Simulation summary

1. free pair of neutral boron and krypton atoms, best candidate found for the electronic ground state: scalar-relativistic r2SCAN HOMO eigenvalue at an interatomic distance of 0.9 Å -3.36 eV, HOMO eigenvalue at an interatomic distance of 1 Å -3.29 eV, HOMO eigenvalue at an interatomic distance of 1.1 Å -3.31 eV, HOMO eigenvalue at an interatomic distance of 1.2 Å -3.37 eV, HOMO eigenvalue at an interatomic distance of 1.3 Å -3.42 eV, HOMO eigenvalue at an interatomic distance of 1.4 Å -3.46 eV
2. the reaction Al(CH3)I* → AlI* + CH3* on Al-terminated θ-CuAl2(001): RPBE//rev-vdW-DF2 (remark: this method puts whole depositions too far uphill) energy of reaction with all species adsorbed separately 0.26 eV